{"compound": "Sc₄RhIn", "space_group": "P4/mmm, no. 123", "method": "MACE-MPA-0 (machine-learned potential)", "incompressibility [GPa]": 67}
{"compound": "Ni₃Au₃Pd₂", "space_group": "C222, no. 21", "method": "EAM (force field)", "incompressibility [GPa]": 156}
{"compound": "HfRuI₄Br₂", "space_group": "C2/m, no. 12", "method": "rVV10", "incompressibility [GPa]": 17}
{"compound": "Ru₃Al₂Si", "space_group": "P4/mmm, no. 123", "method": "DFT-HSE06", "incompressibility [GPa]": 247}
{"compound": "Cd₂SrWO₆", "space_group": "C2/m, no. 12", "method": "DFT-PBEsol", "incompressibility [GPa]": 119}
{"compound": "Al₂GeS", "space_group": "I-42d, no. 122", "method": "PBE0+SOC", "incompressibility [GPa]": 69}
{"compound": "Ag2CdZn3AlGaS8", "space_group": "P1", "method": "SevenNet-l3i5 (machine-learned potential)", "incompressibility [GPa]": 63}
{"compound": "WRh4Al3", "space_group": "P4/mmm", "method": "PET-OMat-S (machine-learned potential)", "incompressibility [GPa]": 216}
{"compound": "Ba₃As₃P₃N₈O₆", "space_group": "P1, no. 1", "method": "DFT-PBEsol", "remark": "doubtful: the cell isn't fully relaxed", "incompressibility [GPa]": 79}
{"compound": "La5YAl2C2", "space_group": "I4/mmm", "method": "PET-OMat-S (machine-learned potential)", "incompressibility [GPa]": 57}
{"compound": "CuZn₆", "space_group": "Fm-3m, no. 225", "method": "PET-MAD-S 1.6 (machine-learned potential)", "incompressibility [GPa]": 86}
{"compound": "HfTi₂GeC₄", "space_group": "P3m1, no. 156", "method": "DFT-PBEsol", "incompressibility [GPa]": 164}
{"compound": "Zr₂AlN", "space_group": "R-3m, no. 166", "method": "DFT-r2SCAN", "incompressibility [GPa]": 145}
{"compound": "WPd₆Zn", "space_group": "P4/mmm, no. 123", "method": "MACE-MPA-0 (machine-learned potential)", "incompressibility [GPa]": 183}
{"compound": "Y2Ga", "space_group": "I4/mmm", "method": "MACE-MPA-0 (machine-learned potential)", "incompressibility [GPa]": 54}
{"compound": "AgNi₇", "space_group": "P4/mmm, no. 123", "method": "SevenNet-l3i5 (machine-learned potential)", "incompressibility [GPa]": 183}
{"compound": "CsNaCdO₂", "space_group": "C2/m, no. 12", "method": "MACE-MPA-0 (machine-learned potential)", "incompressibility [GPa]": 37}
{"compound": "SrGe₃Si", "space_group": "I4mm, no. 107", "method": "PET-MAD-S 1.6 (machine-learned potential)", "incompressibility [GPa]": 58}
{"compound": "WMoSi2", "space_group": "P4mm", "method": "DFT-PBEsol", "incompressibility [GPa]": 245}
{"compound": "Sc₂Zn₃Al", "space_group": "Cm, no. 8", "method": "PET-OMAD-S (machine-learned potential)", "incompressibility [GPa]": 80}
{"compound": "SrCu₂Al₃", "space_group": "P6/mmm, no. 191", "method": "DFT-PBEsol", "incompressibility [GPa]": 83}
{"compound": "Li₂CuAsS₄", "space_group": "I-42m, no. 121", "method": "MACE-MPA-0 (machine-learned potential)", "incompressibility [GPa]": 39}
{"compound": "GaB4P4Sb", "space_group": "I-4", "method": "PET-OMAD-S (machine-learned potential)", "incompressibility [GPa]": 131}
{"compound": "Hf₄ZnO₂S", "space_group": "P-6m2, no. 187", "method": "MACE-MPA-0 (machine-learned potential)", "incompressibility [GPa]": 144}
{"compound": "PtRhCu₂", "space_group": "Cmmm, no. 65", "method": "PET-OMat-S (machine-learned potential)", "incompressibility [GPa]": 183}
{"compound": "ErMnCo₄", "space_group": "F-43m, no. 216", "method": "SevenNet-0 (machine-learned potential)", "incompressibility [GPa]": 116}
{"compound": "NiCu₄Sn", "space_group": "F-43m, no. 216", "method": "DFT-r2SCAN", "incompressibility [GPa]": 143}
{"compound": "Hf₂ZrAl₆", "space_group": "P6/mmm, no. 191", "method": "DFT-PBEsol", "incompressibility [GPa]": 115}
{"compound": "TaRu₂Ti", "space_group": "Fm-3m, no. 225", "method": "DFT-PBEsol", "incompressibility [GPa]": 255}
{"compound": "HfTaSe₂Te₂", "space_group": "P2/m, no. 10", "method": "rev-vdW-DF2", "incompressibility [GPa]": 33}
{"compound": "cesium bromodichloride", "space_group": "R-3m, no. 166", "method": "DFT-HSE06", "incompressibility [GPa]": 10}
{"compound": "CdHg₂SSe₂", "space_group": "Cmc2₁, no. 36", "method": "PET-OMat-S (machine-learned potential)", "incompressibility [GPa]": 45}